At the r2SCAN+rVV10 level, La7BBr12 [R-3] shows a conduction-band density-of-states effective mass of 1.7 m_0, an electron effective density of states (Nc) at 300 K of 5.8e+19 cm⁻³, a separation between the lowest conduction band and the next one of the same spin of 0.11 eV, a hole eff. mass of 4.4 m_0, a density-of-states mass m_d* for holes of 4.0 m_0 and a N_V (300 K) of 2e+20 cm⁻³.